Computed values

crystal, symmetry, system, method, remark, result, experiment
InGaN2, P3m1, "-3% uniaxial strain along [0001], other dimensions held", GFN1-xTB (tight binding), -, lowest zone-center optical phonon frequency (negative if imaginary) 75.40 cm-1, -
CdSbO2F, "P21/m, monoclinic", -, r2SCAN, -, calculated Eg (direct) 2.592 eV, -
Li4MgN2, "R-3m, rhombohedral", -, PET-OMat-S (machine-learned potential), -, single-crystal elastic constant C44 25.70 GPa; Poisson's ratio (Voigt–Reuss–Hill average) 0.262; longitudinal sound speed in the polycrystalline material 7.912 km s⁻¹; S-wave velocity of the polycrystalline material 4.492 km s⁻¹; elastic Debye temperature θD 669.1 K, -
ordered ZnS0.25Te0.75, "C2/m, monoclinic", -, HSE06, -, calculated band gap 0.00 eV, -
Yb2ScInO, "P4/mmm, tetragonal", -, PBEsol, -, lowest zone-center optical phonon frequency (negative if imaginary) 86.60 cm-1, -
lead metatantalate, "P4/mmm, tetragonal", +2.25% uniaxial strain parallel to [001], r2SCAN, doubtful: two programs disagree under PBEsol, lowest zone-center optical phonon frequency (negative if imaginary) -100.7 cm-1, -
InGa2Te2Se, "Cm, monoclinic", "biaxial ε∥ = -1.5%, (001) plane", r2SCAN+D3(BJ), -, strain energy 2.313 meV per atom; avg. in-plane stress (+ = tension) -0.800 GPa, -
SrLaNaSSe2, "Cmcm, orthorhombic", lattice fixed to that of SrLaAgSSe2, HSE06, -, mean distance to the closest neighbouring atom 2.756 angstrom; average distance from the Na site to its 4 nearest neighbors 2.640 angstrom, -
PdPt2Te3Se3, R3, -, revTPSS, -, electronic density of states near the Fermi level (within about 0.2 eV) 0.391 states/eV per atom, -
Sc6TaNbO2, "Fm-3m, cubic", -, PBEsol, -, electronic density of states near the Fermi level (within about 0.2 eV) 1.196 states/eV per atom, -
RbCs2NbO4, "I-42m, tetragonal", -, r2SCAN, -, ε(0) 6.4, -
MnGa2Sn6, "P-62m, hexagonal", -, HSE12, not the ground state, calculated band gap 0.00 eV, -
molybdenum monocarbide, "Cmcm, orthorhombic", at 4 gigapascals, r2SCAN, -, electronic density of states near the Fermi level (within about 0.2 eV) 0.468 states/eV per atom; average electron speed at the Fermi level 6.150 10⁵ m/s, -
bismuth(III) oxide, "P-421c, tetragonal", -, r2SCAN, without LO-TO splitting, highest Γ-point phonon frequency 634 cm-1, -
MgZnGa4O8, "F-43m, cubic", -, HSE06, -, calculated band gap 4.68 eV, "Zn0.5Mg0.5Ga2O4 (alloy, spinel, Fd-3m): band gap = 4.75 eV (single crystal)"
Ti2V3Ni, "R-3m, rhombohedral", -, PBEsol, without LO-TO splitting, highest Γ-point phonon frequency 378 cm-1, -
Sn2HfS2Se4, "P3m1, trigonal", -, vdW-DF3-opt2, -, orientationally averaged effective hole mass (harmonic average) 0.600 m_e, -
ZGP, "P-4m2, tetragonal", "biaxial ε∥ = +3%, (001) plane", r2SCAN, -, strain perpendicular to the (001) plane -2.578 %, -
Co10TiAl, Imm2, -, GAM, doubtful, calculated band gap 0.00 eV, -
LuIn2GaN4, "P3m1, trigonal", -, PBEsol, doubtful, average lattice thermal conductivity at room temperature 37.20 W m-1 K-1; lattice contribution to the thermal conductivity normal to the c axis at room temperature 44.37 W m-1 K-1; phonon thermal conductivity along the c-axis at room temperature 22.85 W m-1 K-1; direction-averaged lattice contribution to the thermal conductivity at room temperature with every element isotopically pure 37.66 W m-1 K-1, -
YCr2Ga2C, "P4/mmm, tetragonal", -, r2SCAN, -, electronic density of states near the Fermi level (within about 0.2 eV) 0.272 states/eV per atom; spin polarisation of the electronic states near the Fermi level 9.17 %; maximum site-projected spin moment 1.809 Bohr magnetons, -
MgWS4, "P2/c, monoclinic", -, PBEsol, without LO-TO splitting, highest Γ-point phonon frequency 448 cm-1, -
SrCaSSe, "R3m, rhombohedral", -, r2SCAN+D3(BJ)-ATM, -, cell volume per atom 26.4 Å3/atom, -
Y2ScInN4, P4/mmm, +3% biaxial strain in the (001) plane, LDA, -, strain energy 25.97 meV per atom; avg. in-plane stress (+ = tension) 9.933 GPa, -